LiBiI4 [Imma], -0.5% biaxial strain in the (001) plane | DFT (r2SCAN) | me* 0.39 mₑ
InGaAlP3 [P3m1] | PBE+D3(BJ) | me* 0.20 mₑ
SnSi5Ge6 [C2], -1% biaxial strain in the (010) plane | DFT-PBEsol | me* 0.26 mₑ
Al2CS [P3m1] | DFT-PBE | me* 0.39 mₑ